{"formula": "GaN (gallium(III) nitride)", "case": "complex of an interstitial fluorine atom and gallium-site beryllium, charge -1, spin 1/2, about Cs symmetry, nucleus: N with 4 Ga at 1.92 to 1.97 Å, 2.64 Å from the atom with the most spin", "xc": "PBEsol on HSE06 geometries", "isotropic ¹⁴N hyperfine coupling a [MHz]": 16.6, "axial ¹⁴N hyperfine coupling b (A∥ = a + 2b) [MHz]": 4.59, "quadrupole coupling eQVzz/h of ¹⁴N [MHz]": -0.29, "net spin on the atom (in its Voronoi cell) [electrons]": 0.088}
{"formula": "AlN (aluminum nitride)", "case": "complex of a missing nitrogen atom and aluminum-site boron, charge 0, spin 1/2, about Cs symmetry, nucleus: N with 1 B at 1.62 Å and 3 Al at 1.91 to 1.94 Å, 1.62 Å from the atom with the most spin, mean of 2 alike", "xc": "r2SCAN on HSE06 geometries", "remark": "in a test radical the isotropic part was over 25% off the all-electron value", "isotropic ¹⁴N hyperfine coupling a [MHz]": 11.8, "axial ¹⁴N hyperfine coupling b (A∥ = a + 2b) [MHz]": 1.71}
{"formula": "hexagonal boron nitride", "case": "complex of boron-site magnesium and nitrogen-site carbon, at the measured lattice, charge +1, spin 1/2, about Cs symmetry, nucleus: N with 3 B at 1.44 to 1.45 Å, 2.45 Å from the atom with the most spin, mean of 2 alike, the higher in isotropic coupling's size of 2 such", "xc": "DD-PBE0 on HSE06 geometries", "isotropic ¹⁴N hyperfine coupling a [MHz]": 6.15, "axial ¹⁴N hyperfine coupling b (A∥ = a + 2b) [MHz]": 1.91, "quadrupole coupling eQVzz/h of ¹⁴N [MHz]": 0.23, "net spin on the atom (in its Voronoi cell) [electrons]": 0.031}